Calculated properties

F-modified Ge(100) (3.1 F atoms/nm² added to the clean p(2×2) buckled-dimer surface), recoil ejection of GeF from the surface, 5.666 eV center-of-mass recoil of GeF along the outward normal, with its Ge atom 1.67 Å below the highest atom and 3 Ge-Ge bonds to the substrate, cell area 1.28 nm², T = 0 K, one trajectory by r2SCAN molecular dynamics -> attractive force drawing GeF back to the surface after 15.83 fs 2.59 eV/Å, attractive force drawing GeF back to the surface after 33.5 fs 3.20 eV/Å, attractive force drawing GeF back to the surface after 53.11 fs 1.25 eV/Å, attractive force drawing GeF back to the surface after 76 fs 1.00 eV/Å, attractive force drawing GeF back to the surface after 105.42 fs 0.91 eV/Å, attractive force drawing GeF back to the surface after 134.84 fs 0.77 eV/Å